Task: estimate the DFT (PBE) result for HfWV2O8 [#65] (AFM stacking of FM (110) layers).
Answer: density of states within about 0.4 eV of the Fermi level 0.532 states/eV per atom, largest spin moment on one atom 1.565 μB and energy relative to the ferromagnetic start 21.22 meV per V atom

Q: What does DFT (PBE) give for Cu5Pb2O6 [#162]?
A: The density of states within about 0.4 eV of the Fermi level is 0.572 states/eV per atom.